DFT results

- 4H-silicon carbide (P63mc, #186), (S_C–Va_Si) defect complex, lowest formation energy configuration for each q: HSE06 (remark: the spin is unsure; not checked against measurements) lowest principal value of the elastic dipole (positive if it expands the crystal) (charge +1, Fermi level at the valence band top) 8.3 eV, middle principal value of the elastic dipole (positive if it expands the crystal) (charge +1, Fermi level at the valence band top) 13.1 eV, highest principal value of the elastic dipole (positive if it expands the crystal) (charge +1, Fermi level at the valence band top) 14.6 eV
- alpha-alumina (R-3c, #167), (La_Al–O_i) defect complex, lowest formation energy configuration for each q: r2SCAN (remark: not checked against measurements) lowest principal value of the elastic dipole (positive if it expands the crystal) (charge -2, Fermi level at the valence band top) 21.4 eV, middle principal value of the elastic dipole (positive if it expands the crystal) (charge -2, Fermi level at the valence band top) 58.0 eV, highest principal value of the elastic dipole (positive if it expands the crystal) (charge -2, Fermi level at the valence band top) 63.0 eV
- cubic scandium oxide (Ia-3, #206), (Ga_Sc–Va_Sc) defect complex, in the lowest-energy configuration along its migration path: PBEsol (remark: a rival form or path lies close; not checked against measurements) lowest principal value of the elastic dipole (positive if it expands the crystal) (charge -3, Fermi level at the valence band top) 4.3 eV, middle principal value of the elastic dipole (positive if it expands the crystal) (charge -3, Fermi level at the valence band top) 4.8 eV, highest principal value of the elastic dipole (positive if it expands the crystal) (charge -3, Fermi level at the valence band top) 10.1 eV
- tetragonal rutile tin dioxide, Be_i, in the lowest-energy configuration along its migration path: PBEsol (remark: not checked against measurements) lowest principal value of the elastic dipole (positive if it expands the crystal) (charge +2, Fermi level at the valence band top) 3.9 eV, middle principal value of the elastic dipole (positive if it expands the crystal) (charge +2, Fermi level at the valence band top) 3.9 eV, highest principal value of the elastic dipole (positive if it expands the crystal) (charge +2, Fermi level at the valence band top) 4.1 eV
- Si (silicon), (S_Si–Zn_Si) defect complex, lowest formation energy configuration for each q: DD-r2SCAN lowest principal value of the elastic dipole (positive if it expands the crystal) (charge +1, Fermi level at the valence band top) -4.1 eV, middle principal value of the elastic dipole (positive if it expands the crystal) (charge +1, Fermi level at the valence band top) 3.1 eV, highest principal value of the elastic dipole (positive if it expands the crystal) (charge +1, Fermi level at the valence band top) 3.4 eV
- GaN (gallium nitride), (Mn_Ga–Zn_Ga) defect complex, lowest formation energy configuration for each q: DD-r2SCAN (remark: not checked against measurements) lowest principal value of the elastic dipole (positive if it expands the crystal) (charge -1, Fermi level at the valence band top) 1.3 eV, middle principal value of the elastic dipole (positive if it expands the crystal) (charge -1, Fermi level at the valence band top) 6.0 eV, highest principal value of the elastic dipole (positive if it expands the crystal) (charge -1, Fermi level at the valence band top) 6.4 eV
- rutile GeO2 (P42/mnm), Ta on Ge's site next to a vacancy of Ge, in the lowest form on its migration path: HSE06 (remark: not checked against measurements) lowest principal value of the elastic dipole (positive if it expands the crystal) (charge -3, Fermi level at the valence band top) 13.3 eV, middle principal value of the elastic dipole (positive if it expands the crystal) (charge -3, Fermi level at the valence band top) 23.8 eV, highest principal value of the elastic dipole (positive if it expands the crystal) (charge -3, Fermi level at the valence band top) 26.4 eV
- monoclinic HfO2 (P21/c), S on O's site next to Zr on Hf's site, in its lowest form at each charge: HSE06 (remark: not checked against measurements) lowest principal value of the elastic dipole (positive if it expands the crystal) (charge 0) -2.6 eV, middle principal value of the elastic dipole (positive if it expands the crystal) (charge 0) 8.4 eV, highest principal value of the elastic dipole (positive if it expands the crystal) (charge 0) 23.8 eV
- Ge (germanium), Pd_Ge, lowest formation energy configuration for each q: DD-r2SCAN (remark: the spin is unsure) lowest principal value of the elastic dipole (positive if it expands the crystal) (charge 0) -4.7 eV, middle principal value of the elastic dipole (positive if it expands the crystal) (charge 0) -4.7 eV, highest principal value of the elastic dipole (positive if it expands the crystal) (charge 0) 7.5 eV
- cubic diamond (carbon), (S_C–S_C) defect complex, lowest formation energy configuration for each q: HSE06 lowest principal value of the elastic dipole (positive if it expands the crystal) (charge +1, Fermi level at the valence band top) 28.8 eV, middle principal value of the elastic dipole (positive if it expands the crystal) (charge +1, Fermi level at the valence band top) 31.7 eV, highest principal value of the elastic dipole (positive if it expands the crystal) (charge +1, Fermi level at the valence band top) 73.2 eV
- ordered Hf0.5Zr0.5O2 (Pc, #7), (Al_Zr–W_Hf) defect complex, atomically ordered alloy, global-minimum geometry for each charge state q: r2SCAN (remark: the supercell may bias an open shell's anisotropy; not checked against measurements) lowest principal value of the elastic dipole (positive if it expands the crystal) (charge -1, Fermi level at the valence band top) -11.9 eV, middle principal value of the elastic dipole (positive if it expands the crystal) (charge -1, Fermi level at the valence band top) -9.2 eV, highest principal value of the elastic dipole (positive if it expands the crystal) (charge -1, Fermi level at the valence band top) 1.7 eV
- BN (boron nitride) (F-43m, #216), (C_B–C_N) defect complex, lowest formation energy configuration for each q: HSE06 (remark: not checked against measurements) lowest principal value of the elastic dipole (positive if it expands the crystal) (charge +1, Fermi level at the valence band top) -1.7 eV, middle principal value of the elastic dipole (positive if it expands the crystal) (charge +1, Fermi level at the valence band top) 2.9 eV, highest principal value of the elastic dipole (positive if it expands the crystal) (charge +1, Fermi level at the valence band top) 3.7 eV